DFT results

compound  space group  system  method  result
LaZrPd2  P4/mmm, #123  -  PBEsol  lowest optical phonon at the zone centre (negative if imaginary) 59.66 cm⁻¹
Ca2CoNi3As4  C222, #21  Mn_Ni (4-fold site), site fraction 1/9  r²SCAN  lattice constant a 5.843 Å; lattice constant b 5.819 Å; lattice constant c 9.744 Å; mean distance from the doped site to its 4 nearest neighbours 2.541 Å; change in volume per atom 2.232 %
In4Sn5  I4/mmm, #139  neutral Va_Sn (next to 6 In and 6 Sn), 27-atom supercell, In-rich conditions  r²SCAN+rVV10  defect formation energy 0.31 eV
SnGe9  Cm, #8  -  WC  density of states within about 0.4 eV of the Fermi level 0.042 states/eV per atom